* SnSi3C2Ge2 (Pm), neutral Si vacancy (site 3 of 6), 32-atom cell, from the pure elements: PET-MAD-S 1.6 (machine-learned potential) formation energy 0.87 eV